First-principles data

Li3I2Cl (I-4m2) by r2SCAN+rVV10 → magnetic moment 0.00 μB/atom
Cu$_2$Bi$_4$Li$_4$S$_9$ (R$\bar{3}$m, #166) by r2SCAN+D4 → magnetic moment 0.00 μB/atom
AlHTe (Pmn2$_1$, #31) by DFT-HSE06 → magnetic moment 0.00 μB/atom
HfMn$_2$Sb (I4/mmm, #139) by DFT-r2SCAN → magnetic moment 1.68 μB/atom